formula & symmetry & case & theory & remark & result & experiment \\
\hline
TiNi2Si2 & I4/mmm, no. 139 & - & MACE-MPA-0 (machine-learned potential) & - & lowest optical phonon at the zone centre (negative if imaginary) 166.2 cm⁻¹ & - \\
ordered Mg0.5Cd0.5Se & P-4m2, no. 115 & - & GLLB-SC & - & calculated smallest direct gap 2.748 eV & - \\
CdMgSSe & R3m & -1.5% biaxial strain in the (0001) plane & r²SCAN & - & volume 25.3 Å³/atom & - \\
MgPd5Se & P4/mmm, no. 123 & - & PET-OMat-S (machine-learned potential) & without LO-TO splitting & top optical phonon 245 cm-1 & - \\
LaNi3Si & P4mm & - & r²SCAN & - & density of states within about 0.2 eV of the Fermi level 0.786 states/eV per atom; Drude plasma energy (mean over directions) 3.564 eV; Drude plasma energy (in the basal plane) 3.528 eV; Drude plasma energy (along c) 3.637 eV; resistivity times mean free path, ρλ (mean over directions) 13.03 10⁻¹⁶ Ω m²; resistivity times mean free path, ρλ (in the basal plane) 12.45 10⁻¹⁶ Ω m² & - \\
AgSi2P3 & Imm2, no. 44 & - & r²SCAN & - & energy of formation -0.16 eV/atom & - \\
ZrGeO4 & Cmmm & - & WC & - & calculated smallest direct gap 1.359 eV & - \\
rock-salt NaF & - & - & HSEsol & - & calculated band gap 8.54 eV & band gap = 11.5 eV \\
ordered Sn0.2Si0.8 & C2/m, no. 12 & - & PBEsol & - & bulk modulus 79 GPa & - \\
AgIr2Sn2 & P-3m1, no. 164 & - & SOGGA11 & - & resistivity times mean free path, ρλ (along c) 20.64 10⁻¹⁶ Ω m² & - \\
WRh & P4/mmm, no. 123 & - & vdW-DF2 & - & density of states within about 0.2 eV of the Fermi level 0.514 states/eV per atom; mean Fermi velocity 7.131 10⁵ m/s & - \\
Ba2MnZn2As2O2 & I4/mmm & -1% biaxial strain in the (001) plane & r²SCAN & - & net moment 0.54 μB/atom & - \\